DFT results

amorphous-phase InGaZnO4, Ga atom (bonded to 6 O; to 5 O without the defect; 2.60 Å from the defect) at interstitial H (charge -1; as a hydroxyl; nearest metals Zn at 2.2 Å, Ga at 2.2 Å, Ga at 2.6 Å, Zn at 2.8 Å and In at 3.1 Å) / LAK on r²SCAN geometries (remark: such values missed their lab check; a learned potential made the glass; metals trap two of the electrons, and in HSE06 such forms are almost never as stable as charge +1; includes a lasting rearrangement of the glass; the sign means little, as η is near 1) / gallium-71 quadrupolar coupling C_Q -13.8 MHz